First-principles data

Formula, Space group, Method, Remark, Energy of mixing from HfZr3CN2 and HfZr3SiN2 in the Imm2 structure [meV/atom]
Hf2Zr6SiCN4, C2, DFT (LDA), doubtful: it includes the strain energy of another functional's geometry, -3.836